a mean-field microkinetic model on rev-vdW-DF2 (worse than guessing on published processes) gives Ir growth on Ir(111) by thermal ALD with sequential exposures to Ir(hexafluoroacetylacetonate)(CO)2 and CH3CH2OH (doses: 10 Pa for 2 s then 100 Pa for 10 s, with 5 s purges, hfac: hexafluoroacetylacetonate) (remark: this model missed its lab check; the model has no sink for the precursor's carbon, so any that stays limits growth; no growth of Ir, with solid C favoured; that may be false, as this functional puts deposition too far uphill) a net Ir deposition per ALD cycle at 100 °C of 0.00 atoms/nm², a net Ir deposition per ALD cycle at 200 °C of 0.00 atoms/nm², a net Ir deposition per ALD cycle at 300 °C of 0.00 atoms/nm² and a net Ir deposition per ALD cycle at 400 °C of 0.00 atoms/nm².